Task: estimate the r2SCAN+U result for Sr2YCoO5 (space group P1).
Answer: magnetic moment 0.00 Bohr magnetons per atom